Crystal & Space group & Case & Functional & Remark & Result \\
\hline
Ba$_{2}$LaTaO$_{6}$ & R$\bar{3}$ & +1.5% [1$\bar{1}$00] uniaxial strain, lateral dimensions fixed & DFT-HSE06 & doubtful: the cells may differ in a second way, such as a distortion that only some of them made, so their differences needn't come from the stated change & calculated band gap 5.1 eV \\
SiCl4 & I-43m & at 0.5 GPa & HSE06+BSE & - & median ħω of optical transitions 9.772 eV \\
B$_{4}$SbAsP$_{2}$ & Pm & under +1.5% shear between [010] and [001] & evGW0@r²SCAN & - & calculated direct band gap 1.338 eV \\
MnNi$_{8}$Cu$_{2}$ & C2/m & - & PET-OMat-S (machine-learned potential) & - & VRH shear modulus G 78.90 GPa; polycrystalline Young's modulus (Hill) 205.0 GPa; polycrystalline Poisson's ratio ν (Hill average) 0.299; v$_{L}$ (polycrystal) 5.571 km/s; v$_{t}$ (polycrystal) 2.984 km/s; θ$_{D}$ from the mean sound velocity 444.8 K \\
HfNb$_{2}$P & Cmcm & (001) in-plane biaxial strain of +4.5% & PET-OMat-S (machine-learned potential) & - & E$_{strained}$ − E$_{unstrained}$ 49.54 meV/atom; average in-plane stress (tensile positive) 9.340 GPa \\
NaGaCl$_{3}$Br & P1 & - & TASK & - & calculated band gap 5.6 eV \\
Pd$_{7}$Li$_{3}$ & C2/m & - & DFT-r2SCAN & doubtful: it includes the strain energy of another functional's geometry & ΔE$_{f}$ -0.3 eV per atom \\
delafossite AgInO$_{2}$ & - & - & SevenNet-l3i5 (machine-learned potential) & - & elastic stiffness constant C$_{44}$ 11.29 GPa; polycrystalline Poisson's ratio ν (Hill average) 0.382 \\
PbH$_{3}$BrClF & Pnma & pressurized to 4 GPa & r²SCAN+D3(BJ) & - & theoretical density 5.205 g/cm^3; mean nearest-neighbour (NN) spacing 1.914 angstrom; shortest H–neighbor distance in the first coordination shell 1.727 angstrom; largest H–ligand distance in the first coordination shell 1.729 angstrom; relative volume variation -25.27 % \\
YGaPbSi & P4/mmm & - & DFT-HSE06 & without LO-TO splitting & top zone-centre optical mode 282 1/cm \\
CuP$_{2}$MoSe$_{6}$ & C2/c & - & r²SCAN+rVV10 & - & average volume per atom 23 Å^3/atom \\
Cd$_{5}$HgSSe$_{5}$ & R3 & - & AM05 & - & calculated band gap 0.4 eV \\